Computed values

DFT (PBEsol) gives a (001)-oriented surface of BaSi in #63 (8.2 Å film) a mean nearest-neighbour distance of 2.859 Å, an extent of the slab's atomic coordinates along the surface normal of 6.682 Å and a shortest interatomic distance d_min of 2.369 Å.
PBE+D3(BJ) predicts that a two-dimensional crystal of CrI3 in #151 (2 layers) has a max. atomic spin moment m_s of 2.922 μB.
rVV10 gives a neutral O interstitial defect in TaMoSe3Te in #156 (24-atom cell) (remark: doubtful: the average over energy may be far from the value at the Fermi level itself, and can even change the other way) a D(E) averaged from about 0.4 eV below to about 0.4 eV above E_F of 0.435 states/eV per atom.
DFT-LDA predicts that Sn3Ge8C in #6 has a cell length a of 7.038 Å, a cell length b of 3.945 Å and a lattice parameter c of 9.807 Å.